compound  symmetry  method  DOS near E_F (about ±0.4 eV) [states/eV per atom]
Zr8N2O  C2/m  DFT-PBEsol  0.631